m-HfO2 (001) slab in vacuum (P21/c, 6 cation layers), 2×1 cell, bare, 1 Nb on Hf sites and 1 N on O sites per 53 Å² cell, dopants in the second cation layer
functional: one-shot HSE06 on r2SCAN+rVV10 orbitals and geometries
remark: not checked against measurements
solution energy of Nb taking up monoclinic NbON and giving off monoclinic HfO2: 0.472 eV per Nb

unsupported 6-cation-layer ZrO2 (101) slab cleaved from the tetragonal P42/nmc phase, clean slab co-doped (1 Nb_Zr, 1 N_O) per 45 Å² cell, dopants in the outermost cation layer, indexed on a 3.6 × 3.6 × 5.2 Å cell
functional: PBEsol on r2SCAN+rVV10 geometries
remark: not checked against measurements
solution energy of Nb taking up monoclinic NbON and giving off monoclinic ZrO2: 0.341 eV per Nb
change in vacuum-level offset upon doping (face nearer the dopants minus far face): -0.10 eV